First-principles data

beta-hafnium nitride bromide | r²SCAN | calculated density: 7.92 g cm⁻³ | decomposition energy (negative if stable): -150 meV/atom | cohesive energy: 6.07 eV/atom
LuCoS (F4̄3m) | GGA-PBE | calculated density: 9.06 g cm⁻³ | decomposition energy (negative if stable): 602 meV/atom | cohesive energy: 4.71 eV/atom | Fermi-level density of states: 0.09 per eV per atom
MnBeP (Pnma) | r²SCAN | calculated density: 4.41 g cm⁻³ | decomposition energy (negative if stable): 167 meV/atom | cohesive energy: 3.73 eV/atom | Fermi-level density of states: 0.30 per eV per atom
Cs₂RhF₅ (P4/mmm) | r2SCAN+rVV10 | calculated density: 4.56 g cm⁻³ | decomposition energy (negative if stable): 34 meV/atom | cohesive energy: 3.99 eV/atom